Q: What does HISS give for oxygen interstitial close to the SiO$_{2}$/Si$_{3}$N$_{4}$ interface (host a-Si$_{3}$N$_{4}$, depth from interface 1: 0.5 Å, bonded neighbors: 2 Si at q = +1, 2 Si at q = -2) (remark: one site in one model; the defect moves or rebonds away from this site; its depth differs with its charge; the same calculation in HSE06 missed its lab check)?
A: The E(0/-1) − E$_{V}$, with E$_{V}$ of amorphous Si$_{3}$N$_{4}$ is 2.10 eV and the E(-1/-2) − E$_{V}$, with E$_{V}$ of amorphous Si$_{3}$N$_{4}$ is 2.46 eV.